Simulation summary

Within r2SCAN meta-GGA, GaAs (F-43m) with B on 1.56% of the Ga sites (3.4×10²⁰ cm⁻³) (periodic array of neutral dopants, at the undoped r2SCAN lattice, no spin-orbit coupling) (remark: not checked against measurements) is found to have a zone-folding-corrected conduction-band group velocity relative to the undoped band's, at the Fermi level that one electron per dopant would give of 0.98, a spectral weight of the unfolded conduction band at the level corresponding to one electron per dopant of 97 %, a B character of the conduction band at the Fermi level corresponding to one electron per dopant of 3.2 % and a wavefunction weight of the undoped conduction band on the replaced atom, at the nominal Fermi level for one electron per impurity atom of 0.9 %.
Within LAK on r2SCAN geometries, MgZnO2 (Pmc21) with 12.5% of the Mg sites occupied by Nb (2.6×10²¹ cm⁻³) (ordered alloy, periodic array of neutral dopants, at the undoped r2SCAN lattice, no spin-orbit coupling) (remark: not checked against measurements) is found to have a band velocity at the Fermi surface normalized to the undoped band's (corrected for the dopant array's band folding) of 0.97, a spectral weight of the unfolded band at the Fermi surface of 96 %, a site-projected band weight on Nb (Fermi surface) of 3.0 % and a Fermi-surface band character from the original atom on the dopant site, before substitution of 1.1 %.
Within r2SCAN meta-GGA, InSb (F-43m) with Mg replacing 1.56% of the In atoms (2.3×10²⁰ cm⁻³) (periodic array of neutral dopants, at the undoped r2SCAN+rVV10 lattice, no spin-orbit coupling) (remark: not checked against measurements) is found to have a band velocity at the Fermi surface normalized to the undoped band's (corrected for the dopant array's band folding) of 0.98, a spectral weight of the unfolded band at the Fermi surface of 99 %, a site-projected band weight on Mg (Fermi surface) of 0.1 % and a Fermi-surface band character from the original atom on the dopant site, before substitution of 0.3 %.
Within r2SCAN meta-GGA, Bi-substituted GaN (P63mc, N-site dopant fraction 2.78%, dopant concentration 1.2×10²¹ cm⁻³) (periodic array of neutral dopants, at the undoped r2SCAN lattice, no spin-orbit coupling) (remark: not checked against measurements) is found to have a zone-folding-corrected conduction-band group velocity relative to the undoped band's, at the Fermi level that one electron per dopant would give of 0.98, a spectral weight of the unfolded conduction band at the level corresponding to one electron per dopant of 87 %, a Bi character of the conduction band at the Fermi level corresponding to one electron per dopant of 0.9 % and a wavefunction weight of the undoped conduction band on the replaced atom, at the nominal Fermi level for one electron per impurity atom of 1.8 %.
diamond:B (Fd-3m host, 0.781% B occupancy of the C sites, 1.4×10²¹ dopants per cm³) (periodic array of neutral dopants, at the undoped r2SCAN lattice, no spin-orbit coupling) was studied in HSE06 on r2SCAN geometries (remark: not checked against measurements), where its band velocity at the Fermi surface normalized to the undoped band's (corrected for the dopant array's band folding) equals 0.98, its spectral weight of the unfolded band at the Fermi surface equals 90 %, its site-projected band weight on B (Fermi surface) equals 3.9 % and its Fermi-surface band character from the original atom on the dopant site, before substitution equals 0.8 %.
H-doped rutile GeO2 (P42/mnm) with 1.04% of the O sites substituted (7.5×10²⁰ cm⁻³) (periodic array of neutral dopants, at the undoped r2SCAN lattice, no spin-orbit coupling) was studied in TASK on r2SCAN geometries (remark: not checked against measurements; the mass is rough, as the band is strongly mixed), where its band velocity at the Fermi surface normalized to the undoped band's (corrected for the dopant array's band folding) equals 0.60.
2H-MoTe2 (P63/mmc) with Nb on 2% of the Mo sites (2.6×10²⁰ cm⁻³) (bulk layered crystal, periodic array of neutral dopants, at the undoped r2SCAN+rVV10 lattice, no spin-orbit coupling) was studied in r2SCAN on r2SCAN+rVV10 geometries (remark: not checked against measurements), where its band velocity at the Fermi surface normalized to the undoped band's (corrected for the dopant array's band folding) equals 0.95, its spectral weight of the unfolded band at the Fermi surface equals 83 %, its site-projected band weight on Nb (Fermi surface) equals 3.8 % and its Fermi-surface band character from the original atom on the dopant site, before substitution equals 1.4 %.
Within TASK on r2SCAN geometries, MgZnO2 (Pmc21) with 12.5% of the Mg sites occupied by Ge (2.6×10²¹ cm⁻³) (ordered alloy, periodic array of neutral dopants, at the undoped r2SCAN lattice, no spin-orbit coupling) (remark: not checked against measurements; the host is distorted throughout the cell) is found to have a zone-folding-corrected conduction-band group velocity relative to the undoped band's, at the Fermi level that one electron per dopant would give of 0.78, a spectral weight of the unfolded conduction band at the level corresponding to one electron per dopant of 72 %, a Ge character of the conduction band at the Fermi level corresponding to one electron per dopant of 8.3 % and a wavefunction weight of the undoped conduction band on the replaced atom, at the nominal Fermi level for one electron per impurity atom of 0.8 %.